Calculated properties

When a neutral Br vacancy (4-fold site) in Rb2NaScBr6 in I4/m (30-atom cell, from the pure elements) is calculated with hybrid DFT (HSE06) (remark: doubtful: it includes the strain energy of another functional's geometry), the formation enthalpy is 3.7 eV.